When the etch step (*O)2SiF2 + H2S(g) → (*O)SiF2(SH) + *OH (H2S breaking the Si-O back bond) on OH-terminated α-quartz SiO₂(0001) (geminal silanols, 9.7 OH/nm²) (1.44 nm² surface cell) is calculated with r²SCAN+rVV10, the length of the new Si-S bond in the product is 2.11 Å and the length of the new O-H bond in the product is 0.97 Å.
We ran r²SCAN+rVV10 on the etch step (*N)2SiF2 + H2S(g) → (*N)SiF2(SH) + *NH (H2S breaking the Si-N back bond; once the site has reacted with 1 HF; the site also has a dative bond to *NH2) on β-Si₃N₄(0001) with NH₂ and NH coverages of 6.0 and 6.0 nm⁻² (1.50 nm² surface cell) and found that its length of the new Si-S bond in the product is 2.28 Å and its length of the new N-H bond in the product is 1.01 Å.